Calculated properties

Q: What does LDA give for a Cr dopant on a Mn site in Co2Mn (space group P-3m1, trigonal) (1 in 9)?
A: The density of states within about 0.4 eV of the Fermi level is 1.502 states/eV per atom.

Q: What does PBE give for RhCo (space group P-6m2) (under +2% of biaxial strain in the (0001) plane)?
A: The density of states within about 0.4 eV of the Fermi level is 1.233 states/eV per atom, the spin polarisation near the Fermi level is -11.02 % and the largest spin moment on one atom is 1.895 μB.

Q: What does PBEsol give for B4CoMn (space group Pmm2, orthorhombic)?
A: The density of states within about 0.4 eV of the Fermi level is 0.301 states/eV per atom.

Task: estimate the PBE result for a neutral Li-on-Mg antisite defect in Ag4Li2MgZn (space group R-3m, rhombohedral) (32-atom cell).
Answer: density of states within about 0.4 eV of the Fermi level 0.306 states/eV per atom

Task: estimate the PBEsol result for As substituting for C (next to 3 Si and 1 Ta) in TaSiC2 (space group P3m1) (25% As).
Answer: density of states within about 0.4 eV of the Fermi level 0.318 states/eV per atom

Task: estimate the WC result for Co2Si2TiV (space group P2_1/m, monoclinic).
Answer: density of states within about 0.4 eV of the Fermi level 0.791 states/eV per atom

Q: What does r2SCAN give for Ti substituting for Zr (next to 12 Al, 1 Ca and 3 Zr) in SrCaZr2Al8 (space group R3m) (1 in 8)?
A: The density of states within about 0.4 eV of the Fermi level is 0.447 states/eV per atom.

Q: What does PBEsol give for Co substituting for Ni in MnFeNi (space group P3m1) (11.1% Co)?
A: The density of states within about 0.4 eV of the Fermi level is 1.414 states/eV per atom, the spin polarisation near the Fermi level is -1.76 %, the net spin moment of the cell is 0.519 μB and the largest spin moment on one atom is 0.532 μB.

Task: estimate the r2SCAN result for a neutral missing Ti atom in CTi (space group P6_3/mmc, hexagonal) (32-atom cell).
Answer: density of states within about 0.4 eV of the Fermi level 0.230 states/eV per atom

Task: estimate the LDA result for an In dopant on a Bi site in Au4BiPb (space group I-4m2, tetragonal) (under -0.8% of biaxial strain in the (001) plane, 1 in 4).
Answer: density of states within about 0.4 eV of the Fermi level 0.316 states/eV per atom

Q: What does r2SCAN+D3(BJ) give for a neutral Te-on-Ti antisite defect in MoSe2Te2Ti (space group P3m1, trigonal) (24-atom cell)?
A: The density of states within about 0.4 eV of the Fermi level is 0.283 states/eV per atom.

Task: estimate the PBE result for a Ga dopant on a Co site in CoNiSi4 (space group P4/mmm, tetragonal) (1 in 4).
Answer: density of states within about 0.4 eV of the Fermi level 0.301 states/eV per atom